Calculated properties

When the transition state of the gas-phase protolysis Ru(MeCp)2 + HCOOH → Ru(HCOO)(MeCp) + MeCpH (singlet path; MeCpH: 1-methylcyclopentadiene) is calculated with ωB97X-D3(BJ), the magnitude of the imaginary frequency is 325 cm-1 and the total Hirshfeld charge on the first reactant's atoms is 0.55 e.

When the gas-phase TS for protolytic formation of W(OH)3F3 from W(OH)2F4 and H2O with release of HF (S = 0 pathway) is calculated with ωB97X-D3(BJ), the magnitude of the imaginary frequency is 423 cm-1 and the total Hirshfeld charge on the first reactant's atoms is -0.08 e.

When the transition state of the gas-phase ligand exchange SiH2I2 + SiH2I2 → SiHI3 + SiH3I (S = 0 pathway) is calculated with ωB97X-D3(BJ), the magnitude of the imaginary frequency is 133 cm-1, the Si-Si distance (additional bond between the two reactants) is 2.92 Å, the Si-Si Mayer bond order (additional bond between the two reactants) is 0.20 and the total Hirshfeld charge on the first reactant's atoms is 0.08 e.

We ran ωB97X-D3(BJ) on the transition state of the gas-phase oxidative addition Rh(hfac)(CO)2 + CH3CH2I → Rh(C2H5)(hfac)I(CO)2 (singlet path; hfac: hexafluoroacetylacetonate) and found that its magnitude of the imaginary frequency is 350 cm-1 and its total Hirshfeld charge on the first reactant's atoms is -0.12 e.

When the HfHF3 + SiH4 → HfH2F2 + SiH3F ligand-exchange transition state in the gas phase (S = 0 pathway) is calculated with ωB97X-D3(BJ), the magnitude of the imaginary frequency is 203 cm-1, the Hf-Si distance (additional bond between the two reactants) is 2.78 Å, the Hf-Si Mayer bond order (additional bond between the two reactants) is 0.30, the Hf-H distance (additional bond between the two reactants) is 2.39 Å, the Hf-H Mayer bond order (additional bond between the two reactants) is 0.14 and the total Hirshfeld charge on the first reactant's atoms is -0.07 e.

We ran ωB97X-D3(BJ) on the transition state of the gas-phase protolysis SiH(N(CH3)2)3 + CH3SH → Si(N(CH3)2)3(SCH3) + H2 (singlet path) and found that its magnitude of the imaginary frequency is 894 cm-1, its Si-H distance (additional bond between the two reactants) is 1.86 Å, its Si-H Mayer bond order (additional bond between the two reactants) is 0.17 and its total Hirshfeld charge on the first reactant's atoms is 0.12 e.

We ran ωB97X-D3(BJ) on the transition state of the gas-phase protolysis Al(CH3CH(CH3)O)(CH3)2 + PH3 → Al(CH3CH(CH3)O)(CH3)(PH2) + CH4 (S = 0 pathway) and found that its magnitude of the imaginary frequency is 1307 cm-1, its Al-H distance (additional bond between the two reactants) is 1.72 Å, its Al-H Mayer bond order (additional bond between the two reactants) is 0.24 and its total Hirshfeld charge on the first reactant's atoms is 0.00 e.

We ran ωB97X-D3(BJ) on the TS of the addition reaction MoOCl3(g) + BCl3(g) → Mo(BCl2O)Cl4(g) (S = 1/2 pathway, step 2/2) and found that its magnitude of the imaginary frequency is 224 cm-1, its total Hirshfeld charge on the first reactant's atoms is 0.13 e and its net spin population on the first reactant's atoms is 0.96.

We ran ωB97X-D3(BJ) on the transition state for the gas-phase silylation reaction NbI5 + SiH2Cl2 → Nb(SiHCl2)I4 + HI (S = 0 pathway) and found that its magnitude of the imaginary frequency is 69 cm-1, its Nb-Cl distance (additional bond between the two reactants) is 3.08 Å, its Nb-Cl Mayer bond order (additional bond between the two reactants) is 0.23 and its total Hirshfeld charge on the first reactant's atoms is 0.07 e.

When the transition state of the gas-phase silylation ZrF4 + SiHCl3 → Zr(SiCl3)F3 + HF (singlet path, step 1 of 2) is calculated with ωB97X-D3(BJ), the magnitude of the imaginary frequency is 381 cm-1, the Zr-Cl distance (additional bond between the two reactants) is 2.72 Å and the total Hirshfeld charge on the first reactant's atoms is -0.14 e.

We ran ωB97X-D3(BJ) on the transition state of the gas-phase oxidative addition Rh(C2H4)(acac) + H2S → RhH(C2H4)(acac)(SH) (singlet path; acac: acetylacetonate) and found that its magnitude of the imaginary frequency is 508 cm-1 and its total Hirshfeld charge on the first reactant's atoms is 0.14 e.

When the transition state of the gas-phase ligand exchange Ru(Me-amd)2(CO)2 + AlCl3 → Ru(Me-amd)Cl(CO)2 + Al(Me-amd)Cl2 (singlet path, step 1 of 2; Me-amd: N,N'-dimethylacetamidinate) is calculated with ωB97X-D3(BJ), the magnitude of the imaginary frequency is 92 cm-1 and the total Hirshfeld charge on the first reactant's atoms is 0.36 e.

When the TaH2F3 + SiH4 → TaH3F2 + SiH3F ligand-exchange transition state in the gas phase (S = 0 pathway) is calculated with ωB97X-D3(BJ), the magnitude of the imaginary frequency is 220 cm-1, the Ta-Si distance (additional bond between the two reactants) is 3.01 Å, the Ta-Si Mayer bond order (additional bond between the two reactants) is 0.23 and the total Hirshfeld charge on the first reactant's atoms is 0.00 e.

We ran ωB97X-D3(BJ) on the transition state of the gas-phase ligand exchange Mo((CH3)3CN)2(N(CH3)2)2 + SiH(CH3)3 → MoH((CH3)3CN)2(N(CH3)2) + Si(CH3)3(N(CH3)2) (S = 0 pathway) and found that its magnitude of the imaginary frequency is 92 cm-1, its Mo-Si distance (additional bond between the two reactants) is 3.01 Å, its Mo-Si Mayer bond order (additional bond between the two reactants) is 0.15 and its total Hirshfeld charge on the first reactant's atoms is 0.10 e.

We ran ωB97X-D3(BJ) on the transition state of the gas-phase protolysis Ir(acac)(CO)2 + (CH3)2NNH2 → Ir(CH3N(CH3)NH)(CO)2 + Hacac (singlet path; Hacac: acetylacetone (enol), acac: acetylacetonate) and found that its magnitude of the imaginary frequency is 92 cm-1 and its total Hirshfeld charge on the first reactant's atoms is 0.07 e.

When the transition state of the gas-phase protolysis Hf(N(CH3)2)3Cp + CH3OH → Hf(N(CH3)2)2(CH3O)Cp + HN(CH3)2 (S = 0 pathway) is calculated with ωB97X-D3(BJ), the magnitude of the imaginary frequency is 222 cm-1 and the total Hirshfeld charge on the first reactant's atoms is 0.00 e.

We ran ωB97X-D3(BJ) on the transition state of the gas-phase oxidative addition Rh(C2H4)2(acac) + CH3CH2I → Rh(C2H4)2(C2H5)(acac)I (singlet path; acac: acetylacetonate) and found that its magnitude of the imaginary frequency is 382 cm-1 and its total Hirshfeld charge on the first reactant's atoms is 0.00 e.